{"compound": "C8H10O8P2U", "space_group": "P21/c", "method": "r2SCAN+rVV10", "field gradient Vzz (U) [×10²¹ V/m²]": 90.5, "field gradient's asymmetry (U)": 0.13, "field gradient Vzz (P) [×10²¹ V/m²]": 3.64, "field gradient's asymmetry (P)": 0.87}
{"compound": "CuAgRb2Br4Cl2", "space_group": "I4/mmm", "method": "r2SCAN+U+rVV10", "field gradient Vzz (Cu) [×10²¹ V/m²]": -6.15, "field gradient's asymmetry (Cu)": 0.00, "quadrupole coupling size (Cu) [MHz]": 32.7, "highest NQR line (Cu) [MHz]": 16.3, "field gradient Vzz (Br) [×10²¹ V/m²]": 46.3, "field gradient's asymmetry (Br)": 0.01}
{"compound": "cesium silver gold arsenide Cs4AgAuAs2", "space_group": "C2/m", "method": "r2SCAN+rVV10", "field gradient Vzz (As) [×10²¹ V/m²]": -9.26, "field gradient's asymmetry (As)": 0.52, "quadrupole coupling size (As) [MHz]": 69.6, "highest NQR line (As) [MHz]": 36.3}
{"compound": "K5OIBr2", "space_group": "Immm", "method": "r2SCAN+rVV10", "field gradient Vzz (O) [×10²¹ V/m²]": -1.35, "field gradient's asymmetry (O)": 0.90, "quadrupole coupling size (O) [MHz]": 0.833, "highest NQR line (O) [MHz]": 0.224, "field gradient Vzz (I) [×10²¹ V/m²]": 3.46, "field gradient's asymmetry (I)": 0.71}